Simulation summary

Mg2Ni3Ir (P63/mmc) was studied in r²SCAN, where its distance between nearest nickel atoms equals 2.34 Å, its Ni–Ir nearest-neighbor distance equals 2.48 Å and its Mg–Ir nearest-neighbor distance equals 2.82 Å. Within r²SCAN+rVV10, triclinic C10H10BrNS (P-1, no. 2) is found to have a C–H nearest-neighbor distance of 1.08 Å, a C–N nearest-neighbor distance of 1.32 Å, a distance between nearest carbon atoms of 1.33 Å, a C–S nearest-neighbor distance of 1.69 Å and a H–Br nearest-neighbor distance of 2.60 Å. rhombohedral Cu2Fe3PdO8 (R-3m, no. 166) was studied in r²SCAN+U, where its Cu–O nearest-neighbor distance equals 2.00 Å, its Fe–O nearest-neighbor distance equals 2.01 Å and its Pd–O nearest-neighbor distance equals 2.03 Å. Zr4PdPt3 (Pm) was studied in r²SCAN, where its Zr–Pt nearest-neighbor distance equals 2.75 Å and its Zr–Pd nearest-neighbor distance equals 2.77 Å. Within r²SCAN, tetragonal Sc3MnRu2 (P4/mmm, no. 123) is found to have a Sc–Ru nearest-neighbor distance of 2.71 Å and a Sc–Mn nearest-neighbor distance of 2.96 Å. tetragonal ScCrRh2 (P4/mmm, no. 123) was studied in r²SCAN, where its Cr–Rh nearest-neighbor distance equals 2.70 Å and its Sc–Rh nearest-neighbor distance equals 2.70 Å. tetragonal FeCo3Ga2 (P4/mmm, no. 123) was studied in r²SCAN, where its Fe–Co nearest-neighbor distance equals 2.45 Å and its Co–Ga nearest-neighbor distance equals 2.48 Å. trigonal Ca3Ni2Zn2As4 (P-3m1, no. 164) was studied in r²SCAN, where its Ni–As nearest-neighbor distance equals 2.34 Å, its Zn–As nearest-neighbor distance equals 2.47 Å, its Ca–As nearest-neighbor distance equals 2.98 Å and its Ca–Ni nearest-neighbor distance equals 3.12 Å. Within r²SCAN, MnCoPdGa (F-43m) is found to have a Co–Ga nearest-neighbor distance of 2.58 Å, a Mn–Co nearest-neighbor distance of 2.58 Å and a Mn–Pd nearest-neighbor distance of 2.58 Å. Li6NBrCl2 (C2/m) was studied in r²SCAN, where its Li–N nearest-neighbor distance equals 1.91 Å, its Li–Cl nearest-neighbor distance equals 2.40 Å and its Li–Br nearest-neighbor distance equals 2.53 Å. Ti3Rh4Sn (Pmma) was studied in r²SCAN, where its Ti–Rh nearest-neighbor distance equals 2.60 Å and its Rh–Sn nearest-neighbor distance equals 2.73 Å. Within r²SCAN, tetragonal SrMgSn2 (P4/mmm, no. 123) is found to have a Mg–Sn nearest-neighbor distance of 3.36 Å and a Sr–Sn nearest-neighbor distance of 3.36 Å. orthorhombic LiIrB (Fddd, no. 70) was studied in r²SCAN, where its Ir–B nearest-neighbor distance equals 2.07 Å and its Li–B nearest-neighbor distance equals 2.37 Å. Within r²SCAN, hexagonal Zr3O (P6322, no. 182) is found to have a Zr–O nearest-neighbor distance of 2.27 Å. Within r²SCAN, NbPt5Cu (P4/mmm) is found to have a Pt–Cu nearest-neighbor distance of 2.53 Å, a Nb–Pt nearest-neighbor distance of 2.76 Å and a distance between nearest platinum atoms of 2.76 Å. Within r²SCAN+rVV10, Cs3Sm2TbTe6 (C2/m) is found to have a Tb–Te nearest-neighbor distance of 3.11 Å, a Sm–Te nearest-neighbor distance of 3.15 Å and a Cs–Te nearest-neighbor distance of 3.77 Å. cubic Yb6Cu16Al7 (Fm-3m, no. 225) was studied in r²SCAN, where its Cu–Al nearest-neighbor distance equals 2.50 Å and its Yb–Cu nearest-neighbor distance equals 2.92 Å. hexagonal SrRh2Ga9 (P6/mmm, no. 191) was studied in r²SCAN, where its Rh–Ga nearest-neighbor distance equals 2.33 Å and its Sr–Ga nearest-neighbor distance equals 3.46 Å. Within r²SCAN, orthorhombic Eu3GaO6 (Cmc21, no. 36) is found to have a Ga–O nearest-neighbor distance of 1.83 Å and a Eu–O nearest-neighbor distance of 2.23 Å. Within r²SCAN, orthorhombic RbF3 (P212121, no. 19) is found to have a distance between nearest fluorine atoms of 1.69 Å and a Rb–F nearest-neighbor distance of 2.83 Å. Within r²SCAN, IrPd3In4 (P4/mmm) is found to have an Ir–In nearest-neighbor distance of 2.81 Å and a Pd–In nearest-neighbor distance of 2.82 Å. Within r²SCAN+rVV10, CaHfBi2 (R3m) is found to have a Hf–Bi nearest-neighbor distance of 2.97 Å and a Ca–Bi nearest-neighbor distance of 3.21 Å. Within r²SCAN+rVV10, orthorhombic europium(III) iodide (EuI3) (Cmcm, no. 63) is found to have a Eu–I nearest-neighbor distance of 3.15 Å. Within r²SCAN, K2SnCl2F4 (I4/mmm) is found to have a Sn–F nearest-neighbor distance of 1.98 Å, a Sn–Cl nearest-neighbor distance of 2.43 Å and a K–F nearest-neighbor distance of 2.64 Å.